DFT results

SG4 predicts that monoclinic ordered Sn0.375Ge0.375Si0.25 [Pm, no. 6] has a density of states N(E) averaged over approximately E_F ± 0.4 eV of 0.083 states/eV per atom.
r²SCAN gives Ti(Ta) in orthorhombic TaAl2 [Pnma, no. 62] (substituted fraction x = 1/8) a density of states N(E) averaged over approximately E_F ± 0.4 eV of 0.368 states/eV per atom.
HISS gives tetragonal RhPt2Zn4 [I4/mmm, no. 139] (remark: doubtful: it relaxed to a cell whose proportions differ from the given one's by over 8%) a density of states N(E) averaged over approximately E_F ± 0.4 eV of 0.239 states/eV per atom.
GAM gives neutral Ag(Pd) (next to 6 Ag, 4 Pd and 2 Sn) in monoclinic Pd6Ag5Sn [P2/m, no. 10] (simulation box of 24 atoms) a density of states N(E) averaged over approximately E_F ± 0.4 eV of 0.271 states/eV per atom.
r2SCAN+rVV10 predicts that Pt(Ag) in cubic Ag3AsO4 [P-43n, no. 218] (substituted fraction x = 1/12) has a density of states N(E) averaged over approximately E_F ± 0.4 eV of 0.057 states/eV per atom.
GGA-PBEsol predicts that Hg(Al) (next to 6 Al and 6 Co) in rhombohedral Co3CuAl3 [R3m, no. 160] (x_Hg = 16.7%) has a density of states N(E) averaged over approximately E_F ± 0.4 eV of 0.788 states/eV per atom and a largest atomic spin magnetic moment of 1.736 Bohr magnetons.
GGA-PBEsol gives Zn substituting for Au (next to 10 Mg) in Mg5Au3 [I4/mcm] (8.33% Zn) a density of states N(E) averaged over approximately E_F ± 0.4 eV of 0.272 states/eV per atom.
r²SCAN predicts that Ag(Au) in tetragonal BaMg2Au2 [I4/mmm, no. 139] (substituted fraction x = 1/10) has a density of states N(E) averaged over approximately E_F ± 0.4 eV of 0.481 states/eV per atom.
r²SCAN gives neutral C(i) in orthorhombic Ag2In [Pnma, no. 62] (simulation box of 24 atoms) a density of states N(E) averaged over approximately E_F ± 0.4 eV of 0.265 states/eV per atom.
HSEsol predicts that neutral Ru(W) in orthorhombic Ta3NbW2Ru2 [Pmm2, no. 25] (simulation box of 32 atoms) (remark: doubtful: the average over energy may be far from the value at the Fermi level itself, and can even change the other way) has a density of states N(E) averaged over approximately E_F ± 0.4 eV of 0.326 states/eV per atom.
r²SCAN predicts that tetragonal YScCu [I4mm, no. 107] has a density of states N(E) averaged over approximately E_F ± 0.4 eV of 1.037 states/eV per atom.
r2SCAN+rVV10 predicts that neutral Ni(i) in rhombohedral Rh2NiAl4 [R-3m, no. 166] (simulation box of 28 atoms) has a density of states N(E) averaged over approximately E_F ± 0.4 eV of 0.308 states/eV per atom.